Calculated properties

When the thallium iron plutonium oxide Tl2FePuO8 (P-1) is calculated with HSE06 hybrid DFT, the calculated least direct gap is 1.56 eV.
We ran r2SCAN meta-GGA on intermetallic Ca2MgAg3Ga4 (P-4m2) and found that its plasma frequency is 6.15 eV, its rms Fermi velocity is 8.20 ×10⁵ m/s, its resistivity times mean free path is 11.0 ×10⁻¹⁶ Ω m², its lowest plasma frequency is 5.31 eV, its highest plasma frequency is 6.53 eV and its resistivity times mean free path along best axis is 9.55 ×10⁻¹⁶ Ω m².